Within optB88-vdW//rev-vdW-DF2, the decomposition of surface-bound AlH3Cl to surface-bound AlH3 and chlorine adatom on W(110) (remark: the same calculation in rev-vdW-DF2 missed its lab check) is found to have an Ea from the adsorbed reactant of 0.43 eV.

Si on Au's site in Au [Fm-3m] was studied in r2SCAN (remark: the same calculation in PBEsol missed its lab check), where its isotropic elastic dipole (positive for lattice expansion) equals -2.1 eV.

Within DD-r2SCAN, interstitial F in monoclinic HfO2 [P21/c] (net spin 2 μB at charge +1 and 1 μB at charge 0, in a metastable form at charge 0) (remark: the same atoms are lower as another defect; the host also self-traps holes; from an extrapolated curve; such barriers missed their lab check, and real ones can be far lower) is found to have a classical hole capture barrier at charge 0 from the configuration coordinate diagram of 0.02 eV and a Marcus activation energy for hole capture by the defect in charge state 0 of 0.03 eV.

CsCl-type IrAl (r2SCAN structure) was studied in PBEsol + Boltzmann transport with a constant mean free path (remark: not checked against measurements), where its three-axis-averaged transverse orbital Δρ/ρ(0) at Bℓ = 100 T nm (ℓ the mean free path) equals 1.3 %, its three-axis-averaged transverse orbital Δρ/ρ(0) at Bℓ = 1000 T nm (ℓ the mean free path) equals 42 %, its orbital magnetoresistance with field parallel to current (average of three axes, B times mean free path = 100 T nm) equals 0.15 % and its orbital magnetoresistance with field parallel to current (average of three axes, B times mean free path = 1000 T nm) equals 2.3 %.

gaseous SnCl(NMe2)2 (name: chlorobis(dimethylamido)tin) was studied in B2GP-PLYP-D3(BJ)//ωB97X-D3(BJ) (remark: not checked against measurements; a ground state's spin is unsure), where its IP_ad equals 6.93 eV.

the gas-phase reaction AlCl(NH2)2 → Al(NH2)2 + Cl was studied in r2SCAN-D4//PBE0-D3(BJ) (remark: not checked against measurements), where its BDE at 298 K equals 502.3 kJ/mol.

Within ωB97M-V/SMD//B3LYP-D4, the aqueous cleavage of the Ge-S bond of Ge(OH)3-SGeH3 (a cluster model of sulfur-passivated germanium) by H3PO4 (3 further explicit waters, etchant at 1 mol/L, associative path) (remark: this method missed its lab check) is found to have an in vacuo electronic energy contribution to the free energy of activation at 25 °C of -56.6 kJ/mol, a continuum solvation term of the activation Gibbs energy ΔG‡ at 25 °C of 77.2 kJ/mol, a ZPE contribution to ΔG‡ at 25 °C of 2.8 kJ/mol, a thermal correction to ΔH‡ at 25 °C (ZPE not included) of -4.5 kJ/mol and an entropic component of the activation free energy (−TΔS, 25 °C) of 66.4 kJ/mol.

C on O's site in beta-Ga2O3 [C2/m] (charge +3, spin 1/2, on the O site with 3 Ga at a mean 1.91 Å, about C1 symmetry, nucleus: Ga with 4 O at 1.79 to 1.95 Å, 2.59 Å from the atom with the most spin) was studied in HSE06 (remark: this charge is never the stable one; the isotropic part lacks core polarization), where its ⁶⁹Ga isotropic hyperfine coupling equals 96.4 MHz and its ⁶⁹Ga anisotropic hyperfine parameter b (A∥ = a + 2b) equals 5.96 MHz.